DFT results

| crystal | system | method | remark | result |
|---|---|---|---|---|
| aqueous Si–N bond cleavage by OH⁻ at a SiF-NH corner site of the Si4(NH)6 cage model of silicon nitride (other corners H-terminated) | associative pathway, 3 additional explicit waters, etchant concentration 1 mol/L | r2SCAN-D4/SMD//B3LYP-D4 | this method missed its lab check | Gibbs free energy of the reactant complex relative to the separated reactants at 25 °C 26.2 kJ mol⁻¹; G(TS1) − G(separated reactants) for Si–O formation at 25 °C 48.1 kJ mol⁻¹; ΔG for forming the first intermediate, an adduct, from the separate reactants at 25 °C -14.2 kJ mol⁻¹; free energy of the hydrogen-transfer transition state TS2 with respect to the isolated reactants at 25 °C -6.1 kJ mol⁻¹; ΔG(separated reactants → adduct Int2) at 25 °C -11.7 kJ mol⁻¹; ΔG(separated reactants → Si-N cleavage TS3) at 25 °C -9.6 kJ mol⁻¹ |
| aqueous conversion of [Hf(C2H3O2)(OH)5]²⁻ (distorted pentagonal bipyramidal, singlet, ligand bound by 2 carboxyl O) to [Hf(C2H3O2)(OH)5]²⁻ (octahedral, singlet, ligand bound by 1 carboxyl O) | ligand, in any protonation state: acetate | r2SCAN-D4/SMD//B3LYP-D4 with no outer waters | not checked against measurements | ΔG⦵ at 25 °C -1.1 kJ mol⁻¹ |
| beta-Si3N4 | V(N)-O(N) associate, charge-state-specific ground-state geometry | HSE06 hybrid DFT | the pair may not be bound; not checked against measurements | V_rel (q = +2, E_F = VBM) -2.2 Å^3; Ω_rel for q = +2 with E_F at the conduction-band minimum 2.2 Å^3; sensitivity of the defect formation energy to biaxial tensile strain in the (001) plane, charge state +2, electron chemical potential at the VBM -104 meV/%; strain sensitivity of the defect formation energy under [100] uniaxial tensile stress, signed minimum over orientations (q = +2, Fermi level at VBM) -100 meV/%; max. dE_f/dε over orientations (uniaxial stress ∥ [100], tensile ε > 0, q = +2, E_F = E_VBM) 59 meV/% |
| wurtzite GaN with Y on 8.33% of the cation sites | (0001) film at -2% biaxial strain, one quasi-random Ga44Y4N48 cell | r2SCAN meta-GGA | not checked against measurements | piezoelectric coupling coefficient k_t^2 1.4 % |
| SiCl2/W(110) | - | detailed balance with unit sticking on rev-vdW-DF2 | this method missed its lab check on binding energies; some starts fell apart, so it may be short-lived | log10 of the desorption rate constant in s⁻¹ at 200 °C -14.9; log10 of the desorption rate constant in s⁻¹ at 300 °C -9.4; log10 of the desorption rate constant in s⁻¹ at 400 °C -5.5 |
| reaction Pt(PF3)2(g) → Pt(PF3)(g) + PF3(g) | - | ωB97M-V//ωB97X-D3(BJ) | not checked against measurements | D_0 1.81 eV |
| perovskite SrTiO3 | (001) film clamped to the lattice of LaNiO3, space group I4cm | DD-PBE0 on r2SCAN+rVV10 geometries | not checked against measurements | calculated E_gap 3.71 eV |
| amorphous HfO2 and amorphous SiO2 between TiN(001) electrodes with 1.7 more O per nm² | N atom (bonded to 6 Ti at 1.91 to 2.47 Å; 2.2 Å from the defect's centre; 1.8 Å into the electrode from the electrode's outer plane against the amorphous HfO2) at interstitial O (3.2 Å into the electrode from the electrode's outer plane against the amorphous HfO2) in a stack | r2SCAN meta-GGA | one small model of the interface | ground-state Bader charge of N -1.66 e |